Q: What does VASP (r²SCAN) with the Fermi model give for 20 nm of Si with 4×10²⁰ cm⁻³ P on 4×10¹⁸ cm⁻³ B, after 0.001 s at 1200 °C?
A: The dopant drive-in distance is 4.07 nm, the resistance per square is 255 Ω/sq, the doping profile steepness at the junction is 0.660 nm/decade and the surface concentration of electrically active dopant is 27.6 10¹⁹ cm⁻³.